Calculated properties

Crystal; Space group; Case; Functional; Remark; EA [eV]
Hg5SeTe4; Cm; (010) surface, 9.1 Å film; vdW-DF3-opt2; doubtful: the cells may differ in a second way, such as a distortion that only some of them made, so their differences needn't come from the stated change; 4.54
NaCuZrTe3; Pnma; (001) surface, 16.3 Å film; r²SCAN; -; 4.37
AcHO2; #11; (010) slab, 12.2 Å slab; HSE06; -; 0.94
Ba2HIO; -; film, in (100) orientation,, approximately 12 Å thick, indexed in the ordered unit cell, with Sr on the outermost Ba sites; PBEsol; -; 1.63
AgSe3SrY; #11; (100) slab, 8.0 Å slab; WC; -; 4.16
12H-cadmium(II) iodide; #164; 2D sheet, 1-layer slab; HSEsol; -; 3.65
terbium tantalate; #15; (010) slab, 5.5 Å slab; r²SCAN; doubtful: the cell isn't fully relaxed; 4.49
La2LiO6Re; #14; (010) slab, 8.5 Å slab; PBEsol; -; 4.23